First-principles data

Formula & Theory & Remark & Thermodynamic threshold energy at 0 K [eV] \\
\hline
dissociative attachment process e + AlF(NH$_{2}$) → F⁻ + Al(NH$_{2}$) in the gas phase & ωB97M-V//ωB97X-D3(BJ) & not checked against measurements & 1.39 \\
the gas-phase dissociative ionization e⁻ + RuF(OH) → RuF⁺ + OH + 2 e⁻ & ωB97M-V//ωB97X-D3(BJ) & not checked against measurements & 12.25 \\
gas-phase DEA pathway from Ti(OH)$_{3}$ to the fragment anion OH⁻ and its neutral counterpart Ti(OH)$_{2}$ & PBE0-D3(BJ)//ωB97X-D3(BJ) & not checked against measurements & 3.38 \\
electron-induced gas-phase heterolytic cleavage of AlH(NiPr$_{2}$) to AlH⁻ and NiPr$_{2}$⁺ with rearrangement of the cation & B2GP-PLYP-D3(BJ)//ωB97X-D3(BJ) & not checked against measurements & 7.43 \\
the gas-phase dissociative ionization e⁻ + Ru(EtCp)Me(CO)2 → Ru(EtCp)Me(CO)⁺ + CO + 2 e⁻ & PBE0-D3(BJ)//ωB97X-D3(BJ) & not checked against measurements & 9.25 \\
reaction OsBr$_{3}$(g) + e⁻ → OsBr$_{2}$⁻(g) + Br(g) & ωB97M-V//ωB97X-D3(BJ) & not checked against measurements & -0.46 \\
Cu(PH$_{3}$)⁺ + Cl + 2e⁻ channel in electron ionization of gaseous CuCl(PH$_{3}$) & r2SCAN-D4//ωB97X-D3(BJ) & not checked against measurements & 11.15 \\
gas-phase dissociative ionization e⁻ + GaMe2(iPr) → GaMe(iPr) + CH3⁺ + 2 e⁻ & r2SCAN-D4//ωB97X-D3(BJ) & not checked against measurements & 13.09 \\